First-principles data

Crystal	Space group	System	Method	Remark	Surface energy γ [J/m2]
Mg2Ba3	P4/mmm	(110) surface, t_film = 12.1 Å	N12	doubtful: it includes the strain energy of another functional's geometry	0.5
Ag2AsS3	Imm2	(010) surface, 11.4 Å film	PET-OMAD-S (machine-learned potential)	-	0.2
BiCaO2Cl	P2_1/m	(010) surface, t_film = 10.2 Å	MACE-MPA-0 (machine-learned potential)	-	0.5
Y2HfN3	I4/mmm	(110) surface, 9.5 Å film	r2SCAN+SOC	-	1.1
Co4PtNi3	R3m	(11-20) surface, 5.1 Å film	EAM (force field)	-	2.3
PtIn5	I4/mcm	(110) surface, 10.5 Å film	HISS	doubtful: it includes the strain energy of another functional's geometry	0.6
NiPt2	I4/mmm	(001) surface, t_film = 11.0 Å	r2SCAN meta-GGA	-	1.8
IrFe5	Cmmm	(100) surface, t_film = 8.1 Å	HSE06 hybrid DFT	doubtful: it includes the strain energy of another functional's geometry	2.3
delafossite AlAgO2	R-3m	(10-10) surface, t_film = 5.8 Å	DFT (PBEsol)	-	2.4
NiRuSrSi2	I-4m2	(100) surface, t_film = 4.0 Å	HSE06 hybrid DFT	doubtful: it includes the strain energy of another functional's geometry	1.6
SnTi3	Cmcm	(010) surface, t_film = 10.4 Å	r2SCAN meta-GGA	-	1.7
RbCuTe3	C2/c	(001) surface, 3.8 Å film	optB88-vdW	doubtful: it includes the strain energy of another functional's geometry	0.3
CrMnSb2O8	Cmmm	(100) surface, 9.6 Å film	r2SCAN+rVV10	not the ground state; doubtful: it includes the strain energy of another functional's geometry	1.9
TaYN2	R-3m	(10-10) surface, t_film = 5.6 Å	r2SCAN meta-GGA	-	2.1
Ti3Zr3GeSi2	P-62m	(10-10) surface, t_film = 18.2 Å	DFT (PBEsol)	-	2.5
VTiO4	Imm2	(010) surface, t_film = 7.5 Å	r2SCAN meta-GGA	-	0.7
Co2Ni3	R-3m	(0001) surface, 10.0 Å film	MEAM (force field)	-	1.6
Ga3In2Sb5	I-4m2	(100) surface, t_film = 4.4 Å	PBEsol+D3	doubtful: it includes the strain energy of another functional's geometry	0.6
BaSrZr2O6	I-42m	(100) surface, 5.8 Å film	TPSS	doubtful: it includes the strain energy of another functional's geometry	1.0
Hf5CN4	I4/mmm	(001) surface, 11.3 Å film	r2SCAN+SOC	doubtful: it includes the strain energy of another functional's geometry	1.8
Ge2STe	P21/m	(010) surface, 4.0 Å film	DFT (PBEsol)	-	0.2
Zr2Ni4ZnAl	P-3m1	(10-10) surface, 7.0 Å film	r2SCAN meta-GGA	-	2.5
Rb2CdF2Cl2	I4/mmm	(100) surface, 6.9 Å film	DFT-LDA	doubtful: it includes the strain energy of another functional's geometry	0.4
Sn2Al2La3	Immm	(010) surface, t_film = 9.1 Å	PET-OMAD-S (machine-learned potential)	-	0.8
CuPd2Zr	I4/mmm	(100) surface, t_film = 7.9 Å	r2SCAN meta-GGA	-	2.1
InScY2N4	Pmm2	(110) surface, t_film = 8.4 Å	r2SCAN+D3(BJ)	-	2.5
Al2S3	C2/m	(100) surface, t_film = 14.9 Å	MACE-MPA-0+D3(BJ) (machine-learned potential)	-	0.4
Cu2CdSiSe3Te	Cm	(010) surface, 4.1 Å film	r2SCAN meta-GGA	-	0.4
NbTa4C4	I4/m	(001) surface, t_film = 8.9 Å	rMS-RPBEl	doubtful: it includes the strain energy of another functional's geometry	1.8
Zn3CdSe2Te2	R3m	(11-20) surface, t_film = 10.5 Å	PET-OMat-S (machine-learned potential)	-	0.2
ZnHgSSe	Pm	(010) surface, t_film = 14.1 Å	PET-MAD-S 1.6 (machine-learned potential)	-	0.3
SrMg2Au	Cmcm	(110) surface, 4.1 Å film	HSE06 hybrid DFT	doubtful: it includes the strain energy of another functional's geometry	0.7